Within RPA@PBEsol//r2SCAN+rVV10, acetylacetone (enol) adsorbed on Ru(0001), with a quarter layer of O in hcp hollows (2×2) (coverage 0.99 per nm², intact) (remark: not checked against measurements) is found to have an adsorption energy E$_{ads}$ (negative = exothermic) of -1.02 eV. Within DFT-HSE06, near-interface N_O after H addition in a stack of amorphous Al$_{2}$O$_{3}$ on (001)-oriented bixbyite In$_{2}$O$_{3}$ (at a depth of 0.1 Å from interface 1 in bixbyite In$_{2}$O$_{3}$) (remark: one site in one model; not checked against measurements) is found to have a binding energy (positive if bound) relative to interstitial H 7.3 Å into the bixbyite In2O3 (Fermi level at the CBM of bixbyite In2O3) of 1.76 eV.